Formula; Symmetry; System; Functional; Remark; Result
MoSi2; I4/mmm; dissolved Pd, rich limits set by the pure elements or spontaneous vacancies, ignoring other compounds; RPBE on r²SCAN geometries; "the same calculation in r2SCAN missed its lab check; may not be converged with the cell's size; this route is in doubt"; "equilibrium activation energy of diffusion by Mo vacancies, from its most stable site (Mo-rich) 9.85 eV; equilibrium activation energy of diffusion by Si vacancies, from its most stable site (Mo-rich) 2.24 eV; equilibrium activation energy of diffusion by Mo vacancies, from its most stable site (Si-rich) 7.74 eV; equilibrium activation energy of diffusion by Si vacancies, from its most stable site (Si-rich) 4.27 eV"
AlMo₃; No. 223; Sc dissolved, rich limits set by the pure elements or spontaneous vacancies, ignoring other compounds; optB86b-vdW on r²SCAN geometries; "the same calculation in r2SCAN missed its lab check; this route is in doubt"; "equilibrium activation energy of diffusion by Mo vacancies, from its most stable site (Mo-rich) 6.27 eV; equilibrium activation energy of diffusion by Mo vacancies, from its most stable site (Al-rich) 5.96 eV"
MoN; No. 62; Ir dissolved, rich limits set by the pure elements or spontaneous vacancies, ignoring other compounds; RPBE on r²SCAN geometries; "the same calculation in r2SCAN missed its lab check; the perfect host can distort, which makes this less sure; this route is in doubt"; "equilibrium activation energy of diffusion by Mo vacancies, from its most stable site (Mo-rich) 2.70 eV; equilibrium activation energy of diffusion by Mo vacancies, from its most stable site (N-rich) 2.26 eV"
CMo; No. 187; Ta dissolved, rich limits set by the pure elements or spontaneous vacancies, ignoring other compounds; PBEsol on r²SCAN geometries; the same calculation in r2SCAN missed its lab check; "equilibrium activation energy of diffusion by Mo vacancies, from its most stable site (Mo-rich) 9.27 eV; equilibrium activation energy of diffusion by Mo vacancies, from its most stable site (C-rich) 8.82 eV"
MoP; No. 187; Mn dissolved, rich limits set by the pure elements or spontaneous vacancies, ignoring other compounds; PBEsol on r²SCAN geometries; the same calculation in r2SCAN missed its lab check; "equilibrium activation energy of diffusion by Mo vacancies, from its most stable site (Mo-rich) 6.27 eV; equilibrium activation energy of diffusion by Mo vacancies, from its most stable site (P-rich) 4.75 eV"
CMo₂; No. 60; Zr dissolved, rich limits set by the pure elements or spontaneous vacancies, ignoring other compounds; PBEsol on r²SCAN geometries; the same calculation in r2SCAN missed its lab check; "equilibrium activation energy of diffusion by Mo vacancies, from its most stable site (Mo-rich) 5.60 eV; equilibrium activation energy of diffusion by Mo vacancies, from its most stable site (C-rich) 5.30 eV"